DFT results

FeTiMoO6 in P42nm by r2SCAN+U -> theoretical electronic band gap 0.8 eV
Cs2NpO2F4 in C2/m by r2SCAN -> theoretical electronic band gap 1.7 eV
Br2ClRbTl in No. 140 by HSE06 -> theoretical electronic band gap 0.0 eV
C9H9NNaO7PS in No. 2 by HSE06 -> theoretical electronic band gap 2.8 eV